Simulation summary

| Formula | Case | Functional | Remark | Emission width at 0 K (electron capture at charge 0) [eV] | Emission width at 0 K (hole capture at charge -1) [eV] |
|---|---|---|---|---|---|
| θ-aluminum oxide | N_{O} center, O site surrounded by 3 Al atoms averaging 1.79 Å away, m_tot(q = 0) = 1 μB, m_tot(q = -1) = 0 μB, q = -1 not in its ground-state configuration | DD-r2SCAN | such values missed their lab check | 0.78 | 0.77 |